Simulation summary

formula & symmetry & system & theory & remark & result \\
\hline
hexagonal CuNi3Y2 & P6_3/mmc, hexagonal & (10-10) facet, thickness t = 4.4 Å & HSE06 & doubtful: it includes the strain energy of another functional's geometry & surface energy 1.21 J/m2 \\
monoclinic PdCaAs2 & P2_1/m, monoclinic & neutral interstitial helium (He(i)), 32 atoms per supercell & r2SCAN & - & largest shift of a host atom 0.521 Å \\
trigonal Ga8P3As2Sb3 & P3m1, trigonal & neutral gallium-on-antimony antisite defect (GaSb) (site 3 of 3), 48 atoms per supercell & r2SCAN & - & mean outward shift of the defect site's first shell of neighbours -0.170 Å; largest shift of a host atom 0.199 Å \\
Ba3AlN3 & P63/m & - & r2SCAN & - & lattice constant a 8.159 Å; lattice constant c 5.632 Å; density 4.920 g/cm³; mean distance to the nearest neighbour 2.198 Å; shortest distance between two atoms 1.842 Å \\
RuPt2Al4 & R-3m & - & LDA & - & calculated band gap 0.00 eV \\
cubic BiBa3O & Pm-3m, cubic & indium incorporated on the bismuth sublattice (InBi), site fraction 1/8 & vdW-DF3-opt2 & doubtful: it includes the strain energy of another functional's geometry & substitution energy 0.82 eV \\
monoclinic SnCd7S2Se6 & Cm, monoclinic & - & r2SCAN & - & lattice constant a 26.26 Å; lattice constant b 4.007 Å; lattice constant c 6.943 Å \\
trigonal Cr2ZrBa3O9 & P-3m1, trigonal & neutral barium vacancy defect (VBa) (site 2 of 2), 30 atoms per supercell & PBEsol & - & density of states within about 0.4 eV of the Fermi level 0.408 states/eV per atom; spin polarisation near the Fermi level 90.70 %; net spin moment of the cell 6 μB; largest spin moment on one atom 1.448 μB \\
triclinic divanadium trisulfide (V2S3) & P-1, triclinic & selenium incorporated on the sulfur sublattice (Se(S)) (site 2 of 3), site fraction 1/18 & SevenNet-l3i5 (machine-learned potential) & doubtful & substitution energy 0.48 eV \\
trigonal Mo3TiC2N2 & P3m1, trigonal & boron incorporated on the carbon sublattice (BC) (next to 3 Mo and 3 Ti), site fraction 1/8 & r2SCAN & - & density of states within about 0.4 eV of the Fermi level 0.329 states/eV per atom; spin polarisation near the Fermi level -4.39 %; net spin moment of the cell 3.651 μB; largest spin moment on one atom 0.523 μB \\
hexagonal Au3Mn & P6_3/mmc, hexagonal & (0001) facet, thickness t = 7.0 Å & PBEsol & not the ground state; doubtful & density of states within about 0.2 eV of the Fermi level 0.407 states/eV per atom; spin polarisation near the Fermi level -31.79 % \\
trigonal AlY3Mg2 & P-3m1, trigonal & gold incorporated on the magnesium sublattice (AuMg), site fraction 1/12 & optB88-vdW & doubtful: it includes the strain energy of another functional's geometry & substitution energy -1.55 eV \\
tetragonal Ru3V2Zr & P4/mmm, tetragonal & - & SevenNet-0 (machine-learned potential) & - & shear modulus (Hill average) 37.26 GPa; Young's modulus (Hill average) 105.5 GPa; elastic constant C11 267.3 GPa; elastic constant C12 191.0 GPa; elastic constant C13 178.0 GPa; elastic constant C33 244.7 GPa \\
Cu2PdPt & - & film, in (110) orientation,, thickness ~8 Å, Au replacing the outermost Cu atoms & LDA & - & calculated band gap 0.00 eV \\
Co3Zn2Ge2 & R-3m & Rh substituting for Co (11-fold site), 1 in 12 & PBEsol & - & density of states within about 0.4 eV of the Fermi level 0.679 states/eV per atom \\
orthorhombic Sn3Sr5 & Fmmm, orthorhombic & arsenic incorporated on the tin sublattice (AsSn) (8-fold site), site fraction 1/12 & PBEsol & - & substitution energy -0.53 eV \\
monoclinic Sn3HfS5Se3 & Pm, monoclinic & two-dimensional (2D) nanosheet, N = 2 layers & SCAN+rVV10 & doubtful & electron affinity 5.71 eV \\
trigonal Zn5Mg3S5Te3 & P3m1, trigonal & antimony incorporated on the sulfur sublattice (SbS) (site 5 of 5), site fraction 1/15 & LDA & doubtful: it includes the strain energy of another functional's geometry & substitution energy 2.66 eV \\
trigonal GaZnAg & P3m1, trigonal & (11-20) facet, thickness t = 4.4 Å & r2SCAN & - & surface energy 0.81 J/m2 \\
tetragonal ZnIr5Nb4 & P4/mmm, tetragonal & (1 1 0) facet, thickness t = 8.1 Å & MACE-MPA-0 (machine-learned potential) & - & surface energy 2.41 J/m2 \\
Ti10Sn7 & P-31m & V substituting for Ti (14-fold site), 1 in 20 & PBEsol & - & density of states within about 0.4 eV of the Fermi level 0.857 states/eV per atom \\
monoclinic SnRhY2 & P2_1/m, monoclinic & (1 0 0) facet, thickness t = 17.4 Å & LDA & doubtful: it includes the strain energy of another functional's geometry & surface energy 1.13 J/m2 \\
orthorhombic GaZn3Mo2Ta4 & Amm2, orthorhombic & - & SG4 & doubtful: the cell and its end members may not have kept one structure & energy of mixing from Ta2MoGa2 and Ta2MoZn2 in the P4/mbm structure -24.80 meV/atom \\
Mn2Ge & - & film, in (10-10) orientation,, thickness ~14 Å, Ni replacing the outermost Mn atoms & HSE06 & - & calculated band gap 0.00 eV \\